DFT results

We ran rev-vdW-DF2//r2SCAN+rVV10 on the etch step (*O)3SiF + HF(g) → (*O)2SiF2 + *OH (HF breaking the Si-O back bond; biaxially strained by -2%) on α-cristobalite SiO2(101) with 4.9 single silanols per nm² (1.57 nm² cell) (remark: not checked against measurements) and found that its adsorption energy before reaction (negative if bound) is -0.64 eV, its reaction energy (from the separated reactants to the product) is 0.19 eV and its reaction energy (from the separated reactants to the product, at the best site found) is -0.39 eV.
We ran r2SCAN+rVV10 on the reaction Ge-H* + AlCl3 → Ge-AlCl2* + HCl (ligand exchange on a hydrogen-ended surface) on H-passivated Ge(100)-(2×1), each dimer atom bonded to one H (1.28 nm² simulation cell) (remark: not checked against measurements) and found that its adsorption energy before reaction (negative if bound) is -0.87 eV.